Simulation summary

Formula  Case  Theory  Remark  Result
hydroxylated α-cristobalite SiO2(101) (single silanols, 4.9 OH/nm²)  Cl atom (in CH3Cl3Mo; bonded to Mo; one of 3 alike) of the adsorbed product of the step O-MoCl4* + AlMe3 → O-MoMeCl3* + AlMe2Cl (earlier: MoCl5 binds at O-H and loses Cl as HCl), surface coverage 0.61 nm⁻²  PBEsol ΔSCF on r2SCAN+rVV10 geometries  not checked against measurements; the product may have lower forms  Cl 2p3/2 core-electron binding energy shift (ΔCEBE) relative to Cl bound to H in an isolated HCl molecule -2.62 eV
Ru(0001), with a quarter layer of O in hcp hollows (2×2)  Cl atom (bonded to Si, and to Ru of the surface) of intact adsorbed SiH3Cl, coverage 0.99 per nm²  r2SCAN ΔSCF on r2SCAN+rVV10 geometries  not checked against measurements; at best metastable, as a reacted form is lower  Cl 2p3/2 core-electron binding energy shift (ΔCEBE) relative to Cl bound to Si in an isolated SiH3Cl molecule once the adsorbate-free substrate's work function is added -1.04 eV; Cl 2p3/2 initial-state shift vs. Si-bound Cl in SiH3Cl(g), adsorbate-free surface work function added 1.63 eV; final-state contribution to the Cl 2p3/2 core-level shift relative to Cl bonded to Si in gas-phase SiH3Cl, with the work function of the adsorbate-free surface added -2.67 eV
hydroxylated monoclinic HfO2(-111), with 2.3 terminal OH and 2.3 bridging OH per nm²  Cl atom (in Cl3MoO; bonded to Mo, and to Hf of the surface; Cl-Mo 2.56 Å, Cl-surface Hf 2.62 Å) of the adsorbed product of the step O-H* + MoOCl4 → O-MoOCl3* + HCl, coverage 0.76 per nm²  PBEsol ΔSCF on r2SCAN+rVV10 geometries  not checked against measurements; the product may have lower forms  Cl 2p3/2 core-electron binding energy shift (ΔCEBE) relative to Cl bound to Mo in an isolated MoOCl4 molecule -2.25 eV
pristine am-InGaZnO4 surface  Cl atom (bonded to B) of intact adsorbed BCl3, surface coverage 0.86 nm⁻²  r2SCAN ΔSCF on r2SCAN+rVV10 geometries  not checked against measurements; one small patch, and a learned potential made the glass; partly dissociated, with a bond stretched by over 18%; at best metastable, as a reacted form is lower  Cl 2p3/2 core-electron binding energy shift (ΔCEBE) relative to Cl bound to B in an isolated BCl3 molecule -1.62 eV; ΔBE_initial(Cl 2p3/2) vs. Cl bonded to B in BCl3(g) -0.54 eV; Cl 2p3/2 BE shift due to final-state effects, referenced to Cl bound to B in BCl3 vapor -1.08 eV
hydroxylated alpha-phase Al2O3 (0001) with 15.3 × 10¹⁴ bridging OH groups per cm²  Cl atom (in Cl2HSi; bonded to Si; accepting an H bond from O; one of 2 alike) of the adsorbed product of the step O-H* + SiHCl3 → O-SiHCl2* + HCl, surface coverage 0.73 nm⁻²  r2SCAN ΔSCF on r2SCAN+rVV10 geometries  not checked against measurements; the product may have lower forms  Cl 2p3/2 core-electron binding energy shift (ΔCEBE) relative to Cl bound to Si in an isolated SiHCl3 molecule -2.50 eV; ΔBE_initial(Cl 2p3/2) vs. Cl bonded to Si in SiHCl3(g) -1.53 eV; Cl 2p3/2 BE shift due to final-state effects, referenced to Cl bound to Si in SiHCl3 vapor -0.97 eV